{"compound": "barium tritelluride (BaTe3)", "space_group": "P-421m, No. 113", "system": "(1 0 0) slab", "method": "HSE06, as a correction to r²SCAN", "electron affinity by HSE06 [eV]": 4.20, "ionisation energy by HSE06 at the most stable face [eV]": 5.72}